Simulation summary

DD-PBE0 on HSE06 geometries gives a Be atom occupying a Si lattice site in zinc-blende silicon carbide (3C polytype, charge -1, spin 1/2, about C3v symmetry, nucleus: Si with 4 C at 1.86 to 1.90 Å, 1.86 Å from the atom with the most spin, mean of 3 alike) a Voronoi atomic spin population ρ of 0.006 electrons.

hybrid DFT (HSE06) gives a Cd atom occupying a Sn lattice site in rutile tin dioxide (P42/mnm, tetragonal) (charge +1, spin 3/2, about C1 symmetry, nucleus: Sn with 6 O at 1.99 to 2.12 Å, 2.12 Å from the atom with the most spin) a Voronoi atomic spin population ρ of -0.006 electrons, a l = 0 projected spin population in the atom's PAW sphere of -0.003 electrons, a PAW-sphere p spin population of the atom of -0.007 electrons, a d-projected spin magnetization within the atom's PAW sphere of -0.003 electrons and a f-orbital spin population in the atom's PAW sphere of 0.001 electrons.

r2SCAN on HSE06 geometries gives a Zr atom occupying a Hf lattice site next to a Ca atom occupying a Hf lattice site in baddeleyite-type hafnium oxide (charge -1, spin 1/2, about C1 symmetry, nucleus: Hf with 7 O at 2.03 to 2.27 Å, 3.99 Å from the atom with the most spin) (remark: this charge is never the stable one) a Voronoi atomic spin population ρ of 0.006 electrons.

hybrid DFT (HSE06) gives a Si atom occupying a Ga lattice site next to a N atom occupying an As lattice site in GaAs (gallium arsenide) (charge 0, spin 1/2, about Cs symmetry, nucleus: Ga with 4 As at 2.45 to 2.48 Å, 6.7 Å from the atom with the most spin, mean of 2 alike) (remark: this charge is never the stable one; probably depends on the cell's size) a Voronoi atomic spin population ρ of 0.012 electrons, a l = 0 projected spin population in the atom's PAW sphere of 0.006 electrons, a PAW-sphere p spin population of the atom of 0.004 electrons and a d-projected spin magnetization within the atom's PAW sphere of 0.001 electrons.

hybrid DFT (HSE06) predicts that a missing O atom next to a Ca atom occupying a Zr lattice site in monoclinic zirconia (P21/c, monoclinic) (charge -1, spin 1/2, on the O site with 3 Zr at a mean 2.09 Å, about C1 symmetry, nucleus: Zr with 6 O at 2.05 to 2.27 Å, 3.48 Å from the atom with the most spin) has a Voronoi atomic spin population ρ of 0.245 electrons, a l = 0 projected spin population in the atom's PAW sphere of 0.019 electrons, a PAW-sphere p spin population of the atom of 0.006 electrons, a d-projected spin magnetization within the atom's PAW sphere of 0.102 electrons and a f-orbital spin population in the atom's PAW sphere of 0.001 electrons.

PBEsol on HSE06 geometries gives Al on Si's site next to Ti on Hf's site in HfSiO4 (I41/amd) (charge +1, spin 1, about C1 symmetry, nucleus: Hf with 8 O at 2.05 to 2.29 Å, 2.2 Å from the atom with the most spin) a Voronoi atomic spin population ρ of -0.008 electrons.

hybrid DFT (HSE06) gives a Se atom occupying a Si lattice site in zinc-blende Si0.5Ge0.5 (an ordered alloy, charge +1, spin 1/2, about Td symmetry, nucleus: Se with 4 Ge at 2.59 to 2.60 Å, part of the defect, 2.59 Å from the atom with the most spin) a Voronoi atomic spin population ρ of 0.028 electrons, a l = 0 projected spin population in the atom's PAW sphere of 0.061 electrons, a PAW-sphere p spin population of the atom of -0.035 electrons and a d-projected spin magnetization within the atom's PAW sphere of 0.001 electrons.

DD-PBE0 on HSE06 geometries predicts that a substitutional Sn impurity next to a substitutional Pt impurity in Si (silicon) (charge -1, spin 1/2, about C1 symmetry, nucleus: Si with 4 Si at 2.31 to 2.36 Å, 3.88 Å from the atom with the most spin) (remark: sensitive to the k-mesh) has a Voronoi atomic spin population ρ of 0.019 electrons.

hybrid DFT (HSE06) predicts that P on Si's site next to S on O's site in alpha-quartz SiO2 (P3221) (charge 0, spin 1/2, about C1 symmetry, nucleus: Si with 3 O at 1.61 to 1.62 Å and 1 S at 2.06 Å, 3.32 Å from the atom with the most spin) (remark: this charge is never the stable one) has a Voronoi atomic spin population ρ of 0.008 electrons, a l = 0 projected spin population in the atom's PAW sphere of 0.001 electrons, a PAW-sphere p spin population of the atom of 0.001 electrons and a d-projected spin magnetization within the atom's PAW sphere of 0.001 electrons.

r2SCAN on HSE06 geometries gives a missing Al atom next to a N atom occupying an O lattice site in theta-alumina (charge +1, spin 1/2, on the Al site with 4 O at a mean 1.77 Å and the O site with 3 Al at a mean 1.83 Å, about C1 symmetry, nucleus: O with 1 N at 1.20 Å and 2 Al at 2.00 to 2.07 Å, 1.2 Å from the atom with the most spin) a Voronoi atomic spin population ρ of 0.166 electrons.

PBEsol on HSE06 geometries gives a Se atom occupying an O lattice site in cubic indium oxide (charge +1, spin 1/2, about C1 symmetry, nucleus: In with 5 O at 2.09 to 2.24 Å and 1 Se at 2.90 Å, 2.9 Å from the atom with the most spin) (remark: this charge is never the stable one) a Voronoi atomic spin population ρ of 0.033 electrons.

DD-PBE0 on HSE06 geometries predicts that a Hf atom occupying a Ga lattice site in GaP (gallium phosphide) (charge 0, spin 1/2, about D2 symmetry, nucleus: Hf with 4 P at 2.49 Å, part of the defect and with the most spin) has a Voronoi atomic spin population ρ of 0.524 electrons.

DD-PBE0 on HSE06 geometries predicts that a Rh atom occupying a Si lattice site in beta-silicon nitride (P63/m, hexagonal) (charge -2, spin 3/2, about Cs symmetry, nucleus: Rh with 4 N at 2.00 to 2.07 Å, part of the defect and with the most spin) has a Voronoi atomic spin population ρ of 2.102 electrons.

r2SCAN on HSE06 geometries predicts that N on O's site next to a vacancy of Y in cubic Y2O3 (Ia-3) (charge 0, spin 1, on the Y site with 6 O at a mean 2.28 Å, about C1 symmetry, nucleus: Y with 5 O at 2.18 to 2.31 Å and 1 N at 2.75 Å, 2.75 Å from the atom with the most spin) has a Voronoi atomic spin population ρ of 0.019 electrons.

r2SCAN on HSE06 geometries predicts that H in an interstitial position next to a La atom occupying a Zr lattice site in zircon (ZrSiO4) (charge -1, spin 1/2, about C1 symmetry, nucleus: Si with 4 O at 1.59 to 1.68 Å, 3.94 Å from the atom with the most spin) (remark: this charge is never the stable one) has a Voronoi atomic spin population ρ of 0.001 electrons.

DD-PBE0 on HSE06 geometries predicts that a Pt atom occupying a Hf lattice site in ordered Hf0.5Zr0.5O2 (Pc, monoclinic) (polar orthorhombic phase, Hf and Zr in alternate (001) planes, charge -3, spin 1/2, about C1 symmetry, nucleus: Hf with 7 O at 1.99 to 2.29 Å, 3.21 Å from the atom with the most spin) (remark: this charge is never the stable one) has a Voronoi atomic spin population ρ of -0.005 electrons.

DD-PBE0 on HSE06 geometries predicts that interstitial H in zinc-blende InP (F-43m) (charge 0, spin 1/2, about C3v symmetry, nucleus: In with 4 P at 2.55 to 2.56 Å, 4.23 Å from the atom with the most spin, mean of 3 alike) (remark: this charge is never the stable one) has a Voronoi atomic spin population ρ of 0.019 electrons.

r2SCAN on HSE06 geometries gives a Zr atom occupying a La lattice site next to a Hf atom occupying a La lattice site in A-lanthanum oxide (charge +1, spin 1/2, about Cs symmetry, nucleus: La with 7 O at 2.38 to 2.89 Å, 3.49 Å from the atom with the most spin, mean of 2 alike) (remark: this charge is never the stable one) a Voronoi atomic spin population ρ of 0.101 electrons.

r2SCAN on HSE06 geometries gives a C atom occupying a N lattice site next to a B atom occupying an Al lattice site in AlN (aluminum nitride) (charge +2, spin 1/2, about Cs symmetry, nucleus: C with 1 N at 1.53 Å, 1 B at 1.54 Å and 2 Al at 2.33 Å, part of the defect and with the most spin) a Voronoi atomic spin population ρ of 0.631 electrons.

hybrid DFT (HSE06) predicts that the Si–vacancy pair in C (carbon) (Fd-3m, cubic) (charge +1, spin 1/2, about C2h symmetry, nucleus: Si with 6 C at 1.98 to 2.00 Å, part of the defect, 1.98 Å from the atom with the most spin) has a Voronoi atomic spin population ρ of 0.013 electrons, a l = 0 projected spin population in the atom's PAW sphere of -0.011 electrons, a PAW-sphere p spin population of the atom of -0.026 electrons and a d-projected spin magnetization within the atom's PAW sphere of 0.050 electrons.